Calculated properties

RPBE ΔSCF on r²SCAN+rVV10 geometries gives a surface Rh atom (bonded to 9 Rh, and to W of the adsorbate; 0.2 Å above the adsorbate-free surface's top heavy atom) beside the adsorbed product of the step WF6 → WF5* + F* on bare (111)-oriented rhodium surface (θ = 1.01 nm⁻²) (remark: its lab check passed, but had no case like this; the product may have lower forms) an EB(Rh 3d5/2) (EF = 0, calibrated to one experimental line) of 307.41 eV and a rhodium 3d5/2 core-electron binding energy shift (ΔCEBE) from the same level in the substrate of 0.19 eV.